Within r²SCAN, Nb3Ru3Ge2Si in P31m is found to have a theoretical E_gap of 0.0 eV. Within HSE06, MnFeSiO4 in Pnma is found to have a theoretical E_gap of 3.3 eV. Within r²SCAN+rVV10, NbOBr2Cl in C2 is found to have a theoretical E_gap of 2.3 eV. Within HSE06, VIrCuGa in F-43m is found to have a theoretical E_gap of 0.8 eV. Within HSE06, C11H15ClN4 in P2_1 is found to have a theoretical E_gap of 5.4 eV. BiB4O6(OH)3 in P-1 was studied in HSE06, where its theoretical E_gap equals 5.8 eV. W3Se2S4 in P-6m2 was studied in HSE06, where its theoretical E_gap equals 1.4 eV. SnGeO3 in R-3 was studied in r²SCAN, where its theoretical E_gap equals 2.2 eV. Within r²SCAN, Ba13Bi11O36 in P-1 is found to have a theoretical E_gap of 0.0 eV. Within HSE06, HfZr2NiPd3As4 in Pm is found to have a theoretical E_gap of 0.0 eV. Within HSE06, Rb2LiGa3F12 in R-3m is found to have a theoretical E_gap of 7.9 eV. YTiS3 in Pnma was studied in HSE06, where its theoretical E_gap equals 1.2 eV. Within HSE06, CaCuCo2F8 in Cmmm is found to have a theoretical E_gap of 3.3 eV. Sr3ZnO4 in Cmmm was studied in HSE06, where its theoretical E_gap equals 3.5 eV. Within HSE06, Rb2K3OsO6 in C2/m is found to have a theoretical E_gap of 1.4 eV. Within HSE06, Y2FeIrO7 in Imma is found to have a theoretical E_gap of 0.7 eV. CuAmF6 in Fm-3m was studied in HSE06, where its theoretical E_gap equals 2.4 eV. Fe2O(CO3)2 in C2/c was studied in HSE06, where its theoretical E_gap equals 4.0 eV. Within r²SCAN+U, CrRhO4 in Cmmm is found to have a theoretical E_gap of 0.0 eV. CsNpTeSe in R3m was studied in HSE06, where its theoretical E_gap equals 1.8 eV. CsCoScF6 in C2/m was studied in HSE06, where its theoretical E_gap equals 5.1 eV. Fr3RhH6 in Fm-3m was studied in HSE06, where its theoretical E_gap equals 4.2 eV. Measurements on SrSnO3 (Pnma) find a band gap of 3.93 eV. SrSnO3 in C2/c was studied in HSE06, where its theoretical E_gap equals 4.0 eV. Within HSE06, BePH3 in C2 is found to have a theoretical E_gap of 4.1 eV. Within HSE06, Zr4N3S in P6_3/mmc is found to have a theoretical E_gap of 0.0 eV. Within HSE06, Sr3Ge2As4 in P21/c is found to have a theoretical E_gap of 1.4 eV. LiMnFeF6 in P321 was studied in HSE06, where its theoretical E_gap equals 3.0 eV. AgMg5S6 in C2/m was studied in r²SCAN, where its theoretical E_gap equals 0.0 eV. BaAlSn2 in Cmcm was studied in r²SCAN, where its theoretical E_gap equals 0.0 eV. Within HSE06, VO(AsO4) (vanadyl arsenate) in Cc is found to have a theoretical E_gap of 3.7 eV. SnGe2Te3 in Immm was studied in HSE06, where its theoretical E_gap equals 0.2 eV. Within r²SCAN+rVV10, RbTl2AsBr6 in R-3 is found to have a theoretical E_gap of 3.1 eV.